Calculated properties

At the DFT (r2SCAN) level, an O atom (bonded to 4 In; 2.52 Å from the defect) at interstitial H (charge -1; as H on metal; nearest metals In at 1.8 Å, In at 2.3 Å, In at 2.5 Å, In at 3.1 Å and In at 3.1 Å) in a-In-Zn-O (cation ratio In:Zn = 5:1) (remark: not checked against measurements; a learned potential made the glass; usually not the lowest form at this charge; includes a lasting rearrangement of the glass; without the cell's charged background, about 0.2 eV higher per unit of positive charge; with the core hole its sign may differ) shows an initial-state O 1s binding energy relative to the average for oxygen in the defect-free film of 0.09 eV and an O 1s binding energy shift in the initial-state approximation, relative to the same atom without the defect of -0.14 eV.
According to DFT (r2SCAN), an O atom (bonded to 3 In and 1 Ga; 3.94 Å from the defect) at interstitial H (charge +1; as a hydroxyl; nearest metals Zn at 2.5 Å, In at 2.8 Å, In at 2.9 Å, In at 2.9 Å and In at 3.0 Å) in amorphous In-Ga-Zn oxide (In:Ga:Zn = 10:1:1) (remark: not checked against measurements; a learned potential made the glass; without the cell's charged background, about 0.2 eV higher per unit of positive charge; with the core hole its sign may differ) has an initial-state O 1s binding energy relative to the average for oxygen in the defect-free film of 0.61 eV and an O 1s binding energy shift in the initial-state approximation, relative to the same atom without the defect of 0.08 eV.
At the DFT (r2SCAN) level, an O atom (bonded to 4 In; 2.52 Å from the defect) at an O vacancy with one H 2.3 Å away (charge -1; as H on metal; the missing O was bonded to 4 In; the metals nearest to the vacant site are Ga at 1.6 Å, In at 2.2 Å, In at 2.3 Å, In at 2.6 Å and In at 3.7 Å) in amorphous In-Ga oxide (In:Ga = 3:1) (remark: not checked against measurements; a learned potential made the glass; it may ionize in a larger cell; metals trap two of the electrons, and in HSE06 such forms are almost never as stable as charge +1; without the cell's charged background, about 0.2 eV higher per unit of positive charge; with the core hole its sign may differ) shows an initial-state O 1s binding energy relative to the average for oxygen in the defect-free film of 0.28 eV and an O 1s binding energy shift in the initial-state approximation, relative to the same atom without the defect of 0.09 eV.
According to DFT (r2SCAN), an O atom (bonded to 1 In, 2 Ga and 1 Zn; 3.60 Å from the defect) at interstitial H (charge -1; as H on metal; nearest metals In at 1.8 Å, In at 1.9 Å, Ga at 2.9 Å, Ga at 3.0 Å and Ga at 3.1 Å) in amorphous multicomponent oxide with In, Ga and Zn cations in a mole ratio of 3:2:1 (remark: not checked against measurements; a learned potential made the glass; usually not the lowest form at this charge; includes a lasting rearrangement of the glass; without the cell's charged background, about 0.2 eV higher per unit of positive charge; with the core hole its sign may differ) has an initial-state O 1s binding energy relative to the average for oxygen in the defect-free film of 0.32 eV and an O 1s binding energy shift in the initial-state approximation, relative to the same atom without the defect of -0.08 eV.